Simulation summary

r²SCAN+rVV10//rev-vdW-DF2 predicts that CH₃OH(a) → CH₃O(a) + H(a) on the Ir(111) surface with a preadsorbed chlorine density of 7.8 atoms/nm² (lateral cell area: 1.03 nm²) (remark: the same calculation in rev-vdW-DF2 missed its lab check on clean surfaces' barriers; the layer rearranges into a higher form than its reference, and a lower one may exist; the search may have missed a lower arrangement of the layer) has an activation energy from the adsorbed reactant of 1.55 eV, a reverse barrier referenced to the products adsorbed separately of 0.38 eV, an E_TS relative to the gas-phase reactant of 0.73 eV and a TS energy shift, covered minus clean surface, gas-referenced of 0.86 eV. r²SCAN+rVV10//rev-vdW-DF2 predicts that the reaction Rh(CH₂CHCH₂)(CO)₂* → Rh(CO)₂* + CH₂CHCH₂* on Si-terminated MnP-type RhSi(011) (b < a < c) with 12.6 Si per nm² preadsorbed (lateral cell area: 1.58 nm²) (remark: the same calculation in rev-vdW-DF2 missed its lab check on clean surfaces' barriers; an adsorbed state may be short-lived; the search may have missed a lower arrangement of the layer) has an activation energy from the adsorbed reactant of 0.33 eV. r²SCAN+rVV10//rev-vdW-DF2 gives the reaction Mo(C6H6)(CO)3* → Mo(cyclo[CCHCHCHCHCH])(CO)3* + H* on Mo(110) precovered with 11.4 H per nm² (1.75 nm² cell) (remark: the same calculation in rev-vdW-DF2 missed its lab check on clean surfaces' barriers; the barrier may be too high, as the path starts above the reactants' lowest state) an activation energy from the adsorbed reactant of 2.58 eV and an E_TS relative to the gas-phase reactant of -2.51 eV. optB88-vdW//rev-vdW-DF2 gives the reaction OH* → H* + O* on Ni-terminated δ-Ni2Si(100) (axes b < a < c) precovered with 13.4 Si per nm² (lateral cell area: 1.05 nm²) (remark: the same calculation in rev-vdW-DF2 missed its lab check on clean surfaces' barriers; the surface itself rearranges; the barrier may be too high, as the path starts above the reactants' lowest state) an activation energy from the adsorbed reactant of 0.97 eV and a reverse barrier referenced to the products adsorbed separately of 1.79 eV. RPBE//rev-vdW-DF2 predicts that the reaction cyclo[CH2CH2CH2CH2CH2]* → cyclo[CH2CH2CH2CH2CH]* + H* on Al-terminated NiAl(100) (remark: the reactant is unbound in this method, so this means little) has an activation energy from the adsorbed reactant of 1.03 eV. optB88-vdW//rev-vdW-DF2 gives the reaction Al(CH3)2F* → Al(CH3)2* + F* on Al-terminated Ni2Al3(10-11) (remark: the same calculation in rev-vdW-DF2 missed its lab check) an activation energy from the adsorbed reactant of 0.56 eV and an E_TS relative to the gas-phase reactant of -1.26 eV. optB88-vdW//rev-vdW-DF2 gives the elementary step cyclo[CH(SiI₂)CHCHCHCH]* → cyclo[CH(SiI)CHCHCHCH]* + I* on NiSi(010) with mixed Ni/Si termination (lattice setting b < a < c) (remark: the same calculation in rev-vdW-DF2 missed its lab check; a bond is so stretched that an adsorbate may be little more than its pieces) an activation energy from the adsorbed reactant of 0.08 eV. r²SCAN+rVV10//rev-vdW-DF2 gives CH₃CH₂OH* dissociation to CH₃CH₂O* + H* on CH₂CHCH₂/Ru(0001) with 2.9 CH₂CHCH₂ species/nm² (lateral cell area: 1.02 nm²) (remark: the same calculation in rev-vdW-DF2 missed its lab check on clean surfaces' barriers) an activation energy from the adsorbed reactant of 0.53 eV and a reverse barrier referenced to the products adsorbed separately of 1.39 eV. rev-vdW-DF2 predicts that the reaction Pt(MeCp)* → Pt(cyclo[C(CH2)CHCHCHCH])* + H* on Pt(111) (remark: this method missed its lab check; the barrier may be too low, as DFT didn't follow the whole path) has an activation energy from the adsorbed reactant of 0.79 eV. r²SCAN+rVV10//rev-vdW-DF2 predicts that the decomposition of N₂H₄* into NH₂NH* and H* over Rh(111) with MeCp preadsorbed at 1.9 × 10¹⁴ cm⁻² (lateral cell area: 1.57 nm²) (remark: the same calculation in rev-vdW-DF2 missed its lab check on clean surfaces' barriers; the slab's lower magnetic state isn't used) has an activation energy from the adsorbed reactant of 0.74 eV and a reverse barrier referenced to the products adsorbed separately of 1.27 eV. optB88-vdW//rev-vdW-DF2 gives TaBr₅* dissociation into TaBr₄* and Br* on Si-terminated TaSi₂(101̄2) with 7.9 preadsorbed Cl atoms per nm² (lateral cell area: 1.53 nm²) (remark: the same calculation in rev-vdW-DF2 missed its lab check on clean surfaces' barriers; the surface itself rearranges; the layer rearranges into a lower form than its reference; counts from the reactant's rearranged layer; the top may be too high, as its layer is in a higher form than the reactant's; may include a further rebuilding of the surface) an activation energy from the adsorbed reactant of 1.11 eV. RPBE//rev-vdW-DF2 gives SiHCl₃(ads) → SiHCl₂(ads) + Cl(ads) on C54 TiSi₂(111) (Si termination, CH₃CH(CH₃)O precoverage 4.4 nm⁻²) (lateral cell area: 1.36 nm²) (remark: the surface itself rearranges; the layer rearranges into a lower form than its reference; the layer has a lower arrangement that the search missed; counts from the reactant's rearranged layer; the search may have missed a lower arrangement of the layer; the barrier may be too low, as DFT didn't follow the whole path; a lower path may have been missed; the reactant is unbound in this method, so this means little) an activation energy from the adsorbed reactant of 2.61 eV. rev-vdW-DF2 gives Si₃H₈(ads) → SiH₃SiHSiH₃(ads) + H(ads) on Si-terminated tetragonal WSi₂(112), CH₃-precovered at 4.8 nm⁻² (lateral cell area: 1.24 nm²) (remark: this method missed its lab check on clean surfaces' barriers; the barrier may be too high, as the path starts above the reactants' lowest state; the surface itself rearranges; the layer rearranges into a higher form than its reference, and a lower one may exist) an activation energy from the adsorbed reactant of 1.29 eV, an E_TS relative to the gas-phase reactant of 0.92 eV and a TS energy shift, covered minus clean surface, gas-referenced of 1.15 eV. RPBE//rev-vdW-DF2 predicts that the reaction Co(acac)2* → Co(acac)* + acac* on Si-terminated CoSi2(111) precovered with 2.7 acac per nm² (1.49 nm² cell, acac: acetylacetonate) (remark: an adsorbed state may be short-lived; the barrier may be far too high, as the path may not begin at the reactant's lowest pose; the layer rearranges into a higher form than its reference, and a lower one may exist; the search may have missed a lower arrangement of the layer; the reactant is unbound in this method, so this means little) has an activation energy from the adsorbed reactant of 4.00 eV. optB88-vdW//rev-vdW-DF2 gives MoOI₄(a) → MoI₄(a) + O(a) on the Si-terminated (110) face of Mo₅Si₃ (remark: the same calculation in rev-vdW-DF2 missed its lab check; the barrier may be far too high, as the path may not begin at the reactant's lowest pose) an activation energy from the adsorbed reactant of 0.76 eV and an E_TS relative to the gas-phase reactant of -3.65 eV. rev-vdW-DF2 predicts that HCHO* → CH₂* + O* on Al/Ru-terminated RuAl(110) (remark: this method missed its lab check) has an activation energy from the adsorbed reactant of 0.69 eV and an E_TS relative to the gas-phase reactant of -1.04 eV. r²SCAN+rVV10//rev-vdW-DF2 gives dissociation of adsorbed TiCl₄ into TiCl₃* and Cl* on Al-terminated Al₃Ti(110) bearing 5.7 C₂H₅ per nm² (lateral cell area: 1.4 nm²) (remark: the same calculation in rev-vdW-DF2 missed its lab check on clean surfaces' barriers; the program warned about an electronic state; the layer rearranges into a higher form than its reference, and a lower one may exist; only an estimate, as no saddle converged) an activation energy from the adsorbed reactant of 1.04 eV and an E_TS relative to the gas-phase reactant of 0.65 eV. RPBE//rev-vdW-DF2 predicts that the reaction Mo(C6H6)2* → Mo(cyclo[CCHCHCHCHCH])(C6H6)* + H* on Si-terminated tetragonal MoSi2(112) precovered with 4.8 CH3 per nm² (lateral cell area: 1.65 nm²) (remark: the barrier may be too high, as the path starts above the reactants' lowest state; the barrier may be too low, as DFT didn't follow the whole path; DFT didn't follow the whole path; the reactant is unbound in this method, so this means little) has an activation energy from the adsorbed reactant of 2.55 eV. optB88-vdW//rev-vdW-DF2 predicts that the step Al(C₂H₅)I* → AlI* + C₂H₅* on the θ phase of CuAl₂, (101) facet, Al/Cu-terminated (remark: the same calculation in rev-vdW-DF2 missed its lab check) has an activation energy from the adsorbed reactant of 0.88 eV. RPBE//rev-vdW-DF2 gives surface reaction Al(CH₃)₂Cl₂* → Al(CH₃)Cl₂* + CH₃* over Al-terminated D0_23-ZrAl₃(110) (remark: the saddle is mainly another motion than the bond's breaking; further bonds break past the saddle) an activation energy from the adsorbed reactant of 0.60 eV. r²SCAN+rVV10//rev-vdW-DF2 predicts that the reaction cyclo[CH(Si)CHCHCHCH]* → (Cp)* + Si* on Si/Ti-terminated Ti5Si3(0001) (remark: the same calculation in rev-vdW-DF2 missed its lab check; run without spin, with rev-vdW-DF2's change with spin added; the program warned about an electronic state) has an activation energy from the adsorbed reactant of 0.08 eV. rev-vdW-DF2 gives the SiH₃Cl* → SiH₃* + Cl* step on Co/Si-terminated CoSi(100) carrying 2.6 preadsorbed acetylacetonate (acac) ligands per nm² (1.56 nm² cell, acac: acetylacetonate) (remark: this method missed its lab check on clean surfaces' barriers; the barrier may be too high, as the path starts above the reactants' lowest state) an activation energy from the adsorbed reactant of 0.67 eV, a reverse barrier referenced to the products adsorbed separately of 0.82 eV and an E_TS relative to the gas-phase reactant of 0.18 eV. r²SCAN+rVV10//rev-vdW-DF2 predicts that the surface reaction CH₂CH* → CH₂* + CH* on η2 CuAl(001) (Al/Cu termination, b < c < a setting) (remark: the same calculation in rev-vdW-DF2 missed its lab check) has an activation energy from the adsorbed reactant of 1.49 eV. RPBE//rev-vdW-DF2 predicts that the reaction CHCHCHCHCCH* → CHCHCH* + CHCCH* on Hf/N-terminated HfN(100) has an activation energy from the adsorbed reactant of 1.31 eV. RPBE//rev-vdW-DF2 gives the reaction SiHCl3* → SiHCl2* + Cl* on Ru/Si-terminated CsCl-type RuSi(110) precovered with 16.5 Ru per nm² (0.97 nm² cell) (remark: the program warned about an electronic state; an adsorbed state may be short-lived; it may split as it lands; the saddle is mainly another motion than the bond's breaking; further bonds break past the saddle; the reactant is unbound in this method, so this means little) an activation energy from the adsorbed reactant of 0.19 eV.